Q: What does PBEsol give for a Si-for-Al substitution (site 4 of 6) in monoclinic Al3AsSb2 [Pm, no. 6] (1/12 substitution)?
A: The ΔE_sub is 1.39 eV.

Q: What does HSE06 give for a monoclinic Zn3MgO4(010) slab [P2_1/m, no. 11] (slab thickness = 6.0 Å) (remark: doubtful: it includes the strain energy of another functional's geometry)?
A: The surface energy is 1.71 J/m².

Task: estimate the HISS result for an orthorhombic CuSrO2(100) slab (slab thickness = 5.4 Å) (remark: doubtful: it includes the strain energy of another functional's geometry).
Answer: surface energy 1.15 J/m²

Q: What does PBEsol give for a tetragonal Sn2Pd4La(100) slab [P4_2/mnm, no. 136] (slab thickness = 8.0 Å)?
A: The computed energy band gap is 0.00 eV.